DFT results

According to PBEsol, Ta3GeAs5 (C2, #5) has a longitudinal sound velocity v_l (polycrystalline) of 4.597 km s⁻¹, a S-wave velocity of the polycrystalline material of 2.300 km s⁻¹ and a Θ_D (elastic) of 302.9 K.

At the EAM (force field) level, CoPt7 (Fm-3m) shows a longitudinal sound velocity v_l (polycrystalline) of 4.382 km s⁻¹, a S-wave velocity of the polycrystalline material of 1.934 km s⁻¹ and a Θ_D (elastic) of 266.5 K.

At the PBEsol level, Mg3GeO (Pm-3m, #221) shows a longitudinal sound velocity v_l (polycrystalline) of 6.685 km s⁻¹, a S-wave velocity of the polycrystalline material of 4.093 km s⁻¹ and a Θ_D (elastic) of 546.7 K.

According to PBEsol, Ba3Ca3Bi2SbH3 (R32, #155) has a longitudinal sound velocity v_l (polycrystalline) of 3.259 km s⁻¹, a S-wave velocity of the polycrystalline material of 1.770 km s⁻¹ and a Θ_D (elastic) of 193.7 K.